DFT results

- NbO10PTa2 (Pmm2, no. 25): PBEsol lowest Γ-point phonon frequency excluding acoustic modes (imaginary reported as negative) -531.3 cm⁻¹
- Al3GaN4 (P-4m2, no. 115), -3.6% biaxial strain in the (110) plane: BLYP lowest Γ-point phonon frequency excluding acoustic modes (imaginary reported as negative) 185.3 cm⁻¹
- MgO2Zn (P3m1, no. 156), -3% uniaxial strain along [0001], other dimensions held: rigid-ion Morse (force field) lowest Γ-point phonon frequency excluding acoustic modes (imaginary reported as negative) 144.2 cm⁻¹
- SiTeO4 (Cmmm): PBEsol lowest Γ-point phonon frequency excluding acoustic modes (imaginary reported as negative) 92.38 cm⁻¹
- Co2Fe3Pt7 (P-4m2, no. 115): MACE-MPA-0 (machine-learned potential) lowest Γ-point phonon frequency excluding acoustic modes (imaginary reported as negative) 69.10 cm⁻¹
- Pb2SeTe (P4mm, no. 99), +1% uniaxial strain along [001]: LDA lowest Γ-point phonon frequency excluding acoustic modes (imaginary reported as negative) -25.55 cm⁻¹
- MgO (P4/nmm, no. 129): LDA lowest Γ-point phonon frequency excluding acoustic modes (imaginary reported as negative) -152.8 cm⁻¹
- HfO6Pb2Ti (Pmm2, no. 25), +1% biaxial strain in the (001) plane: PET-MAD-S 1.6 (machine-learned potential) lowest Γ-point phonon frequency excluding acoustic modes (imaginary reported as negative) -89.04 cm⁻¹
- MoO6Se (P4/mmm, no. 123): LDA lowest Γ-point phonon frequency excluding acoustic modes (imaginary reported as negative) -237.8 cm⁻¹
- ZrSi (Cmmm): PBE lowest Γ-point phonon frequency excluding acoustic modes (imaginary reported as negative) 104.8 cm⁻¹
- CSi3 (P3m1, no. 156): PBE lowest Γ-point phonon frequency excluding acoustic modes (imaginary reported as negative) 134.1 cm⁻¹
- AlBP2 (R3m): MACE-MPA-0 (machine-learned potential) lowest Γ-point phonon frequency excluding acoustic modes (imaginary reported as negative) 130.2 cm⁻¹
- LiGa (Fd-3m): r²SCAN lowest Γ-point phonon frequency excluding acoustic modes (imaginary reported as negative) 179.1 cm⁻¹
- O6Si2Ti (C222, no. 21), at 4 GPa: MACE-MPA-0 (machine-learned potential) lowest Γ-point phonon frequency excluding acoustic modes (imaginary reported as negative) -103.8 cm⁻¹
- Ag6GeWS8 (Pm): PET-OMat-S (machine-learned potential) lowest Γ-point phonon frequency excluding acoustic modes (imaginary reported as negative) 18.57 cm⁻¹
- tetragonal HfO2, +1% uniaxial strain along [001]: PBEsol lowest Γ-point phonon frequency excluding acoustic modes (imaginary reported as negative) 89.87 cm⁻¹
- CdHgTe2 (P3m1): PBEsol lowest Γ-point phonon frequency excluding acoustic modes (imaginary reported as negative) 22.11 cm⁻¹
- CdSeTeZn (R3m, no. 160): LDA lowest Γ-point phonon frequency excluding acoustic modes (imaginary reported as negative) 38.92 cm⁻¹
- NiZnSe2 (R-3m), -2.4% biaxial strain in the (0001) plane: PBE lowest Γ-point phonon frequency excluding acoustic modes (imaginary reported as negative) 77.61 cm⁻¹
- cubic NZr, +2.4% biaxial strain in the (001) plane: PBEsol lowest Γ-point phonon frequency excluding acoustic modes (imaginary reported as negative) 435.4 cm⁻¹
- Ge3Si2Sn (Imm2, no. 44), +2.4% biaxial strain in the (001) plane: MACE-MPA-0 (machine-learned potential) lowest Γ-point phonon frequency excluding acoustic modes (imaginary reported as negative) 74.06 cm⁻¹
- YScInN3 (P3m1): PET-OMat-S (machine-learned potential) lowest Γ-point phonon frequency excluding acoustic modes (imaginary reported as negative) 99.11 cm⁻¹
- hcp Re, -0.8% uniaxial strain along [1-100]: EAM (force field) lowest Γ-point phonon frequency excluding acoustic modes (imaginary reported as negative) 124.9 cm⁻¹
- Ru2TaTi (P4/mmm, no. 123): PBE lowest Γ-point phonon frequency excluding acoustic modes (imaginary reported as negative) 121.3 cm⁻¹
- wurtzite GaSb: PW91 lowest Γ-point phonon frequency excluding acoustic modes (imaginary reported as negative) 38.83 cm⁻¹
- CuTi (R-3m, no. 166): PET-OMAD-S (machine-learned potential) lowest Γ-point phonon frequency excluding acoustic modes (imaginary reported as negative) 110.1 cm⁻¹
- C3Pb5 (Pmm2, no. 25): PET-MAD-S 1.6 (machine-learned potential) lowest Γ-point phonon frequency excluding acoustic modes (imaginary reported as negative) 15.58 cm⁻¹
- Ca2O6TiZr (P4/mmm, no. 123): SevenNet-0 (machine-learned potential) lowest Γ-point phonon frequency excluding acoustic modes (imaginary reported as negative) -259.8 cm⁻¹
- Pb5STe4 (I4/mmm, no. 139): GFN1-xTB (tight binding) lowest Γ-point phonon frequency excluding acoustic modes (imaginary reported as negative) -190.6 cm⁻¹
- AsB4P2Sb (Pmm2, no. 25), +2% uniaxial strain along [001], other dimensions held: PBEsol lowest Γ-point phonon frequency excluding acoustic modes (imaginary reported as negative) 132.3 cm⁻¹
- In3Al2NSb4 (R3m): PBE lowest Γ-point phonon frequency excluding acoustic modes (imaginary reported as negative) -203.8 cm⁻¹
- InCrCN (P4/mmm): SevenNet-0 (machine-learned potential) lowest Γ-point phonon frequency excluding acoustic modes (imaginary reported as negative) -272.1 cm⁻¹